Calculated properties

According to r²SCAN+rVV10 shifted to the HSE06 gap, C12H8O4 [P-1] has a n (λ = 589 nm, E at 20° to a) of 1.53, a refractive index at 55° from [001] at a wavelength of 589 nm of 1.93 and a refractive index n at 33° from [010] (λ = 589 nm) of 2.15.

At the r²SCAN+rVV10 level, tetragonal Yb2SrSbBr3 [P4/mmm, No. 123] shows an enthalpy of formation of -1.9 eV atom⁻¹.

At the r²SCAN shifted to the HSE06 gap+SOC level, monoclinic InYI6 [C2, No. 5] shows a n∞ of 2.21, an optical permittivity ε_opt of 4.88, a real part of the complex refractive index at 589 nm of 2.44, a Δn(λ → ∞) of 0.059, a birefringence at 589 nm of 0.136 and an optical absorption edge at 1 μm⁻¹ (direct transitions only) of 2.28 eV.

At the r²SCAN level, tetragonal InAu5Sr [I-4m2, No. 119] shows a magnitude of the In quadrupole coupling constant of 127 MHz and a highest-frequency In NQR line of 21.1 MHz.

According to r²SCAN, orthorhombic In3Au2AgY2Sr [Amm2, No. 38] has an electronic DOS at the Fermi energy of 0.40 per eV per atom.

According to r²SCAN, orthorhombic GaHf [Pbcm, No. 57] has an unscreened free-carrier plasma energy ħω_p of 2.33 eV, a lowest bare plasma energy over all polarisations of 1.21 eV, a first (lowest) plasmon energy of 16.87 eV, a solar absorptance αs (opaque) of 45 %, a daylight transmittance of a 10 nm film of 24 % and a width of the energy range where the principal components of Re ε differ in sign of 0.00 eV.

At the r²SCAN level, Ba2Cu2Al [Immm] shows a small-sphere absorption in water over the 400–700 nm range of 27 μm²/μm³ and a small-sphere absorption in water over the 700–1350 nm range of 5.9 μm²/μm³.

At the r²SCAN level, tetragonal RhCaBN [P4/nmm, No. 129] shows an electron occupation of the 4d subshell per rhodium atom of 8.3, an occupied Rh 4d band center relative to the Fermi level of -2.42 eV, an electron occupation of the 2p subshell per boron atom of 2.1, an occupied B 2p band center relative to the Fermi level of -4.33 eV, an electron occupation of the 2p subshell per nitrogen atom of 4.4 and an occupied N 2p band center relative to the Fermi level of -3.11 eV.

According to r²SCAN, monoclinic Zn2Ba2Si [C2/m, No. 12] has a C11 of 59.8 GPa, a C12 of 15.9 GPa, a C13 of 20.6 GPa, a C22 of 69.3 GPa, a C23 of 15.7 GPa and a C33 of 49.0 GPa.

According to r²SCAN+U shifted to the HSE06 gap, monoclinic FeMnLaSrO6 [Cm, No. 8] has a refractive index at 589 nm nearly normal to the bc plane of 2.63, a refractive index along the b axis at 589 nm of 2.64 and a refractive index at 6° from [001] at a wavelength of 589 nm of 2.66.

According to r²SCAN, tetragonal MnMo4Si3 [I4/mcm, No. 140] has a C11 of 419 GPa, a C12 of 164 GPa, a C13 of 127 GPa, a C33 of 397 GPa, a C44 of 112 GPa and a C66 of 139 GPa.

According to r²SCAN, tetragonal Ru2NiTi3 [P4/mmm, No. 123] has an enthalpy of formation of -0.7 eV atom⁻¹.

According to r²SCAN+rVV10 shifted to the HSE06 gap, orthorhombic ordered BiSI0.5Cl0.5 [Pmm2, No. 25] has an index of refraction along a at a wavelength of 589 nm of 3.24, a refractive index along the b axis at 589 nm of 5.12 and a refractive index along the c axis at 589 nm of 3.04.

According to r²SCAN, GdBiO3 [Cm] has a mean atoms-in-molecules (AIM) basin volume for Gd of 15.4 Å^3, a mean atoms-in-molecules (AIM) basin volume for Bi of 23.5 Å^3 and a mean atoms-in-molecules (AIM) basin volume for O of 15.8 Å^3.

According to r²SCAN, orthorhombic ordered NbAs0.5P0.5 [Imm2, No. 44] has a C11 of 323 GPa, a C12 of 145 GPa, a C13 of 109 GPa, a C22 of 311 GPa, a C23 of 129 GPa and a C33 of 258 GPa.

At the r²SCAN level, tetragonal RhCa2Ge2 [P4/mbm, No. 127] shows an unscreened free-carrier plasma energy ħω_p of 2.68 eV, a lowest bare plasma energy over all polarisations of 2.56 eV, a first (lowest) plasmon energy of 14.54 eV, a solar absorptance αs (opaque) of 52 %, a daylight transmittance of a 10 nm film of 23 % and a width of the energy range where the principal components of Re ε differ in sign of 0.00 eV.